Simulation summary

Compound & Space group & System & Functional & Remark & Result \\
\hline
clean Si(111)-2 × 2 bearing adatoms & - & band of the Si-Ge stretch of GeH3 bonded to Si (mixed with the motion of the slab's own bonds; 2 modes per cell) at the reacting site after the step Ge2H6(g) → GeH3* + GeH3* (at an adatom and the nearest rest atom (bare Si and bare Si)), supercell cross-section 1.5 nm² & r²SCAN+rVV10 & the product may have lower forms; less sure, as it couples to atoms that were held & harmonic wavenumber (intensity-weighted mean) 434 cm-1; harmonic wavenumber with D in place of H 433 cm-1 \\
α-cristobalite SiO2(101) with 4.9 single silanols per nm² & - & band of the Si-O stretch of OH bonded to Si (mixed with the bend of OH bonded to Si; motion of the slab's own bonds; the higher in wavenumber of 2 such; 5 modes per cell) at the reacting site after the step O-MoOCl3* + H → O-MoOCl2* + HCl (earlier: MoOCl4 binds at O-H and loses Cl as HCl), 1.6 nm² cell & PBEsol & such values missed their lab check in r2SCAN+rVV10; the product may have lower forms & harmonic wavenumber (intensity-weighted mean) 955 cm-1 \\
monoclinic HfO2 & P21/c & C on O's site next to La on Hf's site, charge 0, at a 4-fold site of O, C1 symmetry, local vibrational mode: the highest of 2, mainly a stretch of O-C & r2SCAN & its lab check passed, but had no case like this & harmonic wavenumber 1020 cm-1; harmonic wavenumber (¹³C in place of ¹²C at the defect's C) 997 cm-1; harmonic wavenumber (¹⁸O in place of ¹⁶O at an O 1.41 Å from the defect's C) 996 cm-1 \\
bare (111)-oriented Ir & - & band of the Si-Cl stretch of Cl bonded to Ir and Si (mixed with the symmetric Ir-Si stretch of SiH bonded to Cl and two Ir; the higher in wavenumber of 2 such; one mode per cell) at the reacting site before the step SiH2Cl* → SiH2* + Cl* (earlier: SiH2Cl2 dissociates at its bond to Cl), supercell cross-section 1.0 nm² & rev-vdW-DF2 & such values missed their lab check in r2SCAN+rVV10; one H had left the Si atom beforehand, which the equation doesn't show & harmonic wavenumber 451 cm-1 \\
(0001) surface of β-Si$_3$N$_4$ bearing 6.0 NH$_2$ and 6.0 NH per square nanometer & - & band of the symmetric C-H stretch of CH2 bonded to C and Si (mixed with the symmetric C-H stretch of CH3 bonded to O; one mode per cell) at the reacting site after the step N-H* + Si(nPr)(OMe)3 → N-Si(nPr)(OMe)2* + MeOH, supercell cross-section 1.5 nm² & r²SCAN+rVV10 & such values missed their lab check in r2SCAN+rVV10; the product may have lower forms & harmonic wavenumber 2978 cm-1; anharmonic wavenumber (Morse estimate) 2847 cm-1; harmonic wavenumber with D in place of H 2165 cm-1 \\
cubic CaF$_2$ & - & O–F defect pair ($\mathrm{O_{F}}$–$\mathrm{F_{i}}$), charge -1, C3v symmetry, local vibrational mode: the 3rd highest of 3, mostly of atoms other than the defect's O and F & HSE06 at r²SCAN's lattice & may lie within the host's longitudinal optical band & harmonic wavenumber 449 cm-1 \\
Ru(0001) with 0.25 ML of O in hcp hollows, (2×2) & - & band of the skeletal bend at N bonded to two C and two Ru (mixed with the Hf-N stretch of N bonded to two C and Hf; motion of the slab's own bonds; the lower in wavenumber of 2 such; one mode per cell) at the reacting site after the step Hf(NMe2)4 → Hf(NMe2)3* + NMe2*, supercell cross-section 1.0 nm² & PBEsol & such values missed their lab check in r2SCAN+rVV10; the product may have lower forms & harmonic wavenumber 301 cm-1 \\
wurtzite GaN & P6$_3$mc, No. 186 & Fe–Mg defect pair (FeGa–MgGa), charge 0, Cs symmetry, local vibrational mode: the highest of 3, mainly a stretch of N-Mg, in a phonon gap & RPBE at r²SCAN's lattice & its lab check passed, but had no case like this & harmonic wavenumber 474 cm-1 \\